First-principles data

According to DFT-r2SCAN, Y3C (space group R-3m) has a cell volume per atom of 25.8 A^3/atom.
At the DFT-HSE06 level, Cs2Au2ZrS3Se (space group P1) shows a calculated bandgap energy of 2.25 eV.
At the DFT-r2SCAN level, BaScGeF (space group P4/nmm) ((110) in-plane biaxial strain of +2%) (remark: doubtful) shows a static relative permittivity of 19.7.
At the DFT-PBEsol level, Sr2AgAs (space group Fm-3m) shows a polycrystalline longitudinal sound velocity of 3.795 km s⁻¹, a polycrystalline shear wave velocity of 2.242 km s⁻¹ and a Debye temperature from elastic constants of 246.7 K.
At the DFT-HSE06 level, Mg2BeS3 (space group Cc) shows a cell volume per atom of 19.5 A^3/atom.
According to DFT-HSE06, NaRuPb2O6 (space group R3) (remark: doubtful: it relaxed to a cell whose proportions differ from the given one's by over 8%) has a VRH shear modulus G of 35.12 GPa, a Young's modulus (Voigt–Reuss–Hill average) of 91.00 GPa, a stiffness matrix element C11 of 174.5 GPa, a stiffness matrix element C12 of 92.11 GPa, a stiffness matrix element C13 of 38.22 GPa and a stiffness matrix element C33 of 73.50 GPa.
At the DFT-PBEsol level, CoPtAl2 (space group Pmc21) shows a minimum optical phonon frequency ω_min at the Γ point (imaginary modes negative) of 65.44 cm^-1, an electron-phonon coupling constant λ of 0.313 and a conduction-electron mean free path at 300 K of 7.035 nm.
At the DFT-r2SCAN level, RaSnCl5F (space group Cm) shows a ρ of 4.127 g/cm3, a mean nearest-neighbor separation of 2.353 angstrom, a lattice parameter a of 7.160 angstrom, a unit cell dimension b of 10.07 angstrom, a unit-cell parameter c of 6.119 angstrom and a β angle of the conventional unit cell of 99.52 degrees.
When SnO2 (P42/mnm) is measured, the band gap is 3.64 eV. At the DFT-HSE06 level, stannic oxide (SnO2) (space group Pbca) shows a calculated lowest direct band-gap energy E_dir of 2.585 eV.
At the DFT-HSE06 level, Hf2PtPd (space group Amm2) (remark: without LO-TO splitting) shows an ω_max(Γ) of 172 cm^-1.
According to DFT-r2SCAN, Sr3SSe2 (space group Immm) has a hole eff. mass (directional harmonic avg.) of 0.501 m0.
According to DFT (LDA), Cu2CrBr6 (space group R-3) (with the lattice vectors of Cu2MoBr6) has a magnetic moment per atom of 0.25 μB per atom.
According to DFT-r2SCAN, Zn7S2Se2Te3 (space group C2/m) has a minimum optical phonon frequency ω_min at the Γ point (imaginary modes negative) of -67.87 cm^-1.
At the DFT-PBEsol level, InAl3N2P2 (space group P3m1) (on the lattice of GaAl3N2P2) shows a minimum optical phonon frequency ω_min at the Γ point (imaginary modes negative) of 54.38 cm^-1.
At the DFT-HSE06 level, SrW2O6 (space group C2/m) ((001) in-plane biaxial strain of -1.5%) (remark: without LO-TO splitting) shows an ω_max(Γ) of 804 cm^-1.
According to DFT-r2SCAN, cubic diamond (carbon) ([111] axis strained uniaxially by +1.2%) has a strain energy per atom of 3.030 meV atom⁻¹ and a uniaxial tensile stress (negative in compression) of 14.16 GPa.
According to DFT-HSE06, CsK3Cu3Ag (space group Pmm2) has a calculated bandgap energy of 0.00 eV.
According to DFT-r2SCAN, Cd3S2Se (space group Pmn21) has a formation energy of -0.80 eV/atom.
At the HISS+SOC level, Ti3C2Ge (space group P63/mmc) (-1.6% biaxial strain in the (0001) plane) shows an electronic density of states near the Fermi level (within about 0.4 eV) of 0.249 states/eV per atom.
According to DFT-HSE06, Nb4SiCN2 (space group Pmm2) has a calculated bandgap energy of 0.00 eV.
According to DFT-r2SCAN, Cd3HgZn2Se6 (space group P1) has a cell volume per atom of 26.7 A^3/atom.
According to DFT-r2SCAN, SrAu2Sn2 (space group I4/mmm) has an electronic density of states near the Fermi level (within about 0.2 eV) of 0.399 states/eV per atom, a Drude plasma energy ħω_p averaged over directions of 6.143 eV, a basal-plane Drude plasma energy ħω_p of 6.678 eV, a Drude plasma energy ħω_p along the c axis of 4.899 eV, a ⟨ρλ⟩ (orientational average) of 12.80 10⁻¹⁶ Ω m² and a ρ_0λ within the basal plane of 10.92 10⁻¹⁶ Ω m².
At the PET-OMat-S (machine-learned potential) level, Ga2AlP2As (space group Imm2) shows a formation energy of -0.45 eV/atom.
At the DFT-HSE06 level, ordered Ga0.25Sc0.25In0.5N (space group Cm) shows a calculated bandgap energy of 2.20 eV.
At the DFT-PBEsol level, HfTi2N2 (space group Immm) (under an applied pressure of 5 GPa) shows a cell volume per atom of 11.8 A^3/atom.
According to DFT-PBEsol, SrZn2As2 (space group P-3m1) has an incompressibility of 61 GPa.
At the DFT-r2SCAN level, SrNbP2O8 (space group C2/m) shows a cell volume per atom of 13.6 A^3/atom.
According to DFT-HSE06, beryllium acetylide (BeC2) (space group P42/mnm) has a calculated lowest direct band-gap energy E_dir of 2.983 eV.
According to r2SCAN50, LiScRhAs (space group F-43m) has a cell volume per atom of 14.2 A^3/atom.
According to DFT-HSE06, Ti4ZnInN2 (space group P-6m2) (-3% [1-100] uniaxial strain, lateral dimensions fixed) has an electronic density of states near the Fermi level (within about 0.2 eV) of 0.352 states/eV per atom, a strain energy per atom of 11.94 meV atom⁻¹ and a uniaxial tensile stress (negative in compression) of -9.407 GPa.
According to r2SCAN+D3(BJ), ordered K0.5Na0.5AuSe (space group Amm2) has a minimum optical phonon frequency ω_min at the Γ point (imaginary modes negative) of 24.97 cm^-1, an average ε_∞ of 5.321 and a static refractive index n(0) averaged over directions of 2.307.
At the DFT-PBEsol level, wurtzite cadmium(II) oxide ((10-10) in-plane biaxial strain of +1.5%) shows a minimum optical phonon frequency ω_min at the Γ point (imaginary modes negative) of 53.21 cm^-1.